cubic TiN in Fm-3m, Ru diffusion by exchange with a vacancy, at a N lattice site with a paired N vacancy, rich limits bounded by the pure elements or by spontaneously forming vacancies, no competing compounds included; RPBE on r2SCAN geometries (remark: the same calculation in r2SCAN missed its lab check; diffusion in real samples may be far faster); Ea for diffusion, equilibrium cv, Ti-rich: 2.32 eV; Ea for diffusion, equilibrium cv, N-rich: 4.09 eV
sublimation of solid Ga2Br6 to gaseous Ga2Br6, molecular solid, space group: P21/c, formula units per primitive cell: 2; PBE0-D4//rev-vdW-DF2 (remark: the same calculation in rev-vdW-DF2 missed its lab check on differences between like compounds); sublimation energy excluding zero-point and thermal contributions: 121.1 kJ/mol; ΔH_sub(298 K): 116.2 kJ/mol; static sublimation energy (D4 dispersion term only): 130.5 kJ/mol